Task: estimate the MS2 result for K₂HfRuO₆ (Fm3̄m).
Answer: magnetization M 0.19 μB/atom